Calculated properties

Task: estimate the r2SCAN+rVV10 result for monoclinic SbTeS3 (P2_1/m, #11).
Answer: volume per atom 26.8 Å³/atom

Q: What does r2SCAN+rVV10 give for cristobalite-type BPO4 (I-4, #82)?
A: The low-frequency dielectric constant is 4.8.

Task: estimate the r2SCAN+rVV10 result for the (1 0 1) tetragonal Rb2OsO2F4 surface (I4/mmm, #139).
Answer: specific surface energy 0.19 J m-2

Task: estimate the DFT (r2SCAN) result for orthorhombic Tm3GeC (Cmcm, #63) (remark: 4f moments left out; the magnetic order is undecided).
Answer: net spin moment 0.23 μB/atom

Task: estimate the MPB, on r2SCAN+rVV10 with the gap of HSE06 result for Zn4TeSe3 (R3m) (remark: the shortest wavelength that was tried).
Answer: shortest wavelength with anomalous dispersion in a waveguide 906 nm

Q: What does G0W0@r2SCAN give for monoclinic Al(NO3)3·6H2O (C2/c, #15)?
A: The calculated min. direct gap (G0W0, incl. SOC) is 8.42 eV and the calculated minimum direct gap minus fundamental gap from G0W0 with spin-orbit coupling is 0.00 eV.

Task: estimate the DFT (r2SCAN) result for the (1 0 3) tetragonal SrAg2Si2 surface (I4/mmm, #139).
Answer: electron work function 3.70 eV

Q: What does r2SCAN+rVV10 give for the (1 1 2) tetragonal Cs2In7Sb surface (P-4m2, #115)?
A: The electron work function is 3.18 eV.

Task: estimate the linear response in PBEsol result for orthorhombic Th3C2O (Immm, #71).
Answer: dimensionless e-ph coupling constant 0.51

Task: estimate the r2SCAN, quasi-harmonic to first order result for rhombohedral CdCN2 (R-3m, #166).
Answer: r²SCAN orientation-averaged coefficient of linear thermal expansion at 300 K 10.3 ppm/K, mean linear CTE (300–1000 K, r2SCAN) 11.2 ppm/K, r2SCAN Grüneisen parameter γ at 300 K 1.26 and r2SCAN thermal pressure coefficient at 300 K 2.73 MPa/K

Task: estimate the r2SCAN, intrinsic part, bands filled at 300 K result for orthorhombic Y3SiTe2 (Immm, #71).
Answer: r2SCAN spin Hall conductivity with spin polarization parallel to the spin current 13 ħ/e S/cm and spin Hall conductivity (r2SCAN) -6 ħ/e S/cm

Q: What does DFT (r2SCAN) give for the (0001) surface of CdWN2 (P63/mmc)?
A: The specific surface energy is 0.68 J m-2.